Simulation summary

Q: What does HSE06 ΔSCF on r2SCAN+rVV10 geometries give for a Cl atom (in Cl4Ta; bonded to Ta; Cl-Ta 2.42 Å) of reacted TaCl5 (split into Cl4Ta (on O and Zn) and Cl (on Zn)) on hydroxyl-terminated wurtzite ZnO(0001) with bridging OH at a surface density of 5.6 nm⁻² (areal coverage of 0.92 per square nanometer) (remark: its lab check passed, but had no case like this; the slab has an unscreened polarization field; the slab's own field lowers the top's lines by roughly 0.2 eV against the substrate's; other products may be lower)?
A: The core-level Cl 2p3/2 binding energy (from the vacuum level of the adsorbate-free surface, calibrated to one measured line) is 201.21 eV.